Formula; Symmetry; System; Method; Result
scandium indium aluminum nitride (Sc2InAlN4); Cmmm; +2% uniaxial deformation along [100], cell otherwise fixed; LAK; "mh* (harmonic average over directions) 0.357 m_0; strain energy 5.717 meV/atom; uniaxial stress σ (positive in tension) 8.247 GPa"
alpha-diplatinum silicide; -; +0.5% strain applied along the [001] axis; LDA; "D(E) averaged from about 0.2 eV below to about 0.2 eV above EF 0.239 states/eV per atom; average vF 10.91 10⁵ m/s; strain energy 0.203 meV/atom; uniaxial stress σ (positive in tension) 0.896 GPa"
Ta2N2PI; Pc; -; PBE+D3(BJ); formation energy per atom -0.56 eV/atom
molybdenum rhenium tin sulfide (MoReSn2S8); Pmm2; +1% strain applied along the [001] axis; LAK; calculated E_gap 0.00 eV